Computed values

r²SCAN gives lithium hexathiohypodiphosphate (Li4P2S6) [P-3m1] an elastic modulus c11 of 94.5 GPa, an elastic modulus c12 of 25.1 GPa, an elastic modulus c13 of 12.5 GPa, an elastic modulus c33 of 61.5 GPa, an elastic modulus c44 of 19.7 GPa and an elastic modulus c14 of 0.5 GPa.
r2SCAN+rVV10 gives CaAg2SnSe4 [I222] a modulus of elasticity in shear of 8.0 GPa, an E-modulus of 22.2 GPa, a Poisson's ratio ν of 0.39, a D_calc of 5.52 g/cm³, a K of 30.4 GPa and a universal anisotropy of 3.9.
r²SCAN predicts that delta-plutonium has an unscreened Drude plasma energy of 5.29 eV, a first (lowest) plasmon energy of 12.39 eV, a Q_LSP (−ε′/ε″) at 633 nm of 0.41, a solar absorptance of an opaque sample of 28 %, a visible light transmission (VLT) through a 10 nm film of 12 % and an interband ε_2 averaged over 800–2500 nm of 77.
r2SCAN+rVV10 gives Rb2Ag2NpS4 [C2/m] a rubidium electric field gradient (V_zz) of -2.86 ×10²¹ V/m², a η_Q(Rb) of 0.11, an absolute value of eQV_zz/h at the rubidium nucleus of 9.23 MHz, a frequency of the uppermost Rb NQR line of 4.63 MHz, a silver electric field gradient (V_zz) of 1.82 ×10²¹ V/m² and a η_Q(Ag) of 0.47.
r2SCAN shifted to the HSE06 gap gives Na2GaBSe4 [I-4] a long-wavelength refractive index of 2.33, a high-frequency relative permittivity of 5.45, a real refractive index (589 nm) of 2.47, a long-wavelength refractive-index anisotropy of 0.073, a birefringence Δn at 589 nm of 0.065 and a ν_d of 13.
r²SCAN predicts that Co6Ga5Ge [Cmmm] has an elastic modulus c44 of 109 GPa, an elastic modulus c55 of 109 GPa and an elastic modulus c66 of 70.0 GPa.
r²SCAN predicts that the 99Ru Mössbauer resonance in Y2Ru2Zn [Immm] has a Ru isomer shift δ (vs. Ru metal) of 0.13 mm/s, a Ru Mössbauer quadrupole coupling constant e²qQ of 0.32 mm/s, a ruthenium electric field gradient (V_zz) of 4.09 ×10²¹ V/m² and a η_Q(Ru) of 0.76.
r2SCAN shifted to the HSE06 gap gives Na3Sc(BO3)2 [P2_1/c] a long-wavelength refractive index of 1.66, a high-frequency relative permittivity of 2.75, a real refractive index (589 nm) of 1.68, a long-wavelength refractive-index anisotropy of 0.067, a birefringence Δn at 589 nm of 0.071 and a ν_d of 47.